GGA-PBEsol predicts that Ca1 Ge1 O7 Si1 Zr1 (space group P1) (remark: doubtful: the cell and its end members may not have kept one structure) has an energy of mixing from CaZrSi2O7 and CaZrGe2O7 in the C2 structure of 1.459 meV/atom.